At the RPBE//r2SCAN+rVV10 level, initially bare RuAl(110), after adsorbing 12.0 O per nm² (1.00 nm² cell) (remark: a rebuilt layer, which a real surface needn't reach; r2SCAN+rVV10 missed its lab check on level shifts; r2SCAN+rVV10's magnetism here may be an artefact; this coverage is unstable against its neighbours, or a lower structure was missed) shows a surface work function of 4.62 eV and a ΔΦ relative to the unmodified surface of 0.04 eV. At the harmonic transition-state theory on r2SCAN+rVV10//rev-vdW-DF2 level, the reaction Mo(OH)Cl4* → MoCl4* + OH* on Mo(110) (remark: the same calculation in rev-vdW-DF2 missed its lab check on barriers) shows a 200 °C forward rate constant, log10(k/s⁻¹) of 10.2, a 300 °C forward rate constant, log10(k/s⁻¹) of 10.7, a 400 °C forward rate constant, log10(k/s⁻¹) of 11.1 and a log10(k_rev/s⁻¹) at 300 °C, per site at unit coverages of 0.7. At the HSE06-D3(BJ)//r2SCAN+rVV10 level, the reaction H(g) + Br* → HBr(g) (abstraction by a radical) at a surface Si atom on Br-covered Si(001)-2×1 (2.36 nm² cell) (remark: not checked against measurements) shows an adsorption energy prior to reaction, negative for binding of -0.03 eV, an overall reaction energy, from separated reactants to separated products of -0.24 eV, a reaction energy from separated reactants to adsorbed products, before desorption of -0.59 eV and a ΔE_des of the gaseous product of 0.34 eV. At the a collision-limit estimate on CCSD(T)//PBE0-D3(BJ) with Lindemann falloff level, the gas-phase reaction SiH2F2 → SiHF2 + H (remark: not checked against measurements) shows a log10 of an upper bound on the rate constant in s⁻¹ at 300 °C, in 100 Pa of N2 of -22.2. According to rev-vdW-DF2//r2SCAN+rVV10, the reaction OH* + Hacac → acac* + H2O (Hacac = acetylacetone (enol)) on amorphous RuO2 film on Ru(0001) bearing 3.8 OH/nm² (model of the native oxide on Ru) (surface cell area 1.57 nm²) (remark: r2SCAN+rVV10 missed its lab check on barriers; an unconfirmed saddle; its electronic state is in doubt; one patch of a glass that a learned potential made) has an activation energy from the adsorbed state of 0.70 eV and an energy of the transition state with respect to the separated reactants of -0.28 eV. At the transition-state theory on r2SCAN+rVV10 level, the reaction [C4H9S]* + Hf(NMe2)4 → NMe2* + [C4H9S]Hf(NMe2)3 (Hf(NMe2)4 = tetrakis(dimethylamido)hafnium) at a full inhibitor layer of butanethiol (bound by BuSH + OH* → C4H9S* + H2O; 3.1 per nm²) on amorphous Ta2O5 with 4.7 OH per nm² (1.27 nm² cell, gas at 10 Pa) (remark: not checked against measurements; no saddle was found; one patch of a glass that a learned potential made; the products lie above the transition state; the slab has a lower form; with estimated vibrations) shows a base-10 logarithm of the reactive sticking coefficient, 250 °C of -0.1. According to HSE06 + Boltzmann transport with a constant mean free path, B2 ScRh [#221] (r2SCAN-relaxed structure) (remark: the same calculation in r2SCAN missed its lab check) has a single-band carrier concentration at 295 K from the absolute value of the mean R_H of 3.18 ×10²² cm⁻³ and a 295 K Hall mobility per nm of MFP of 0.954 cm2/V·s. At the harmonic transition-state theory on rev-vdW-DF2 level, the reaction BBB* → B2* + B* on Si-terminated CoSi2(111) (remark: this method missed its lab check on barriers; the saddle has no imaginary mode on a rigid slab; the surface itself rearranges; a lower path, on which other bonds change too, may exist) shows a log10(k_rev/s⁻¹) at 300 °C, per site at unit coverages of 3.6.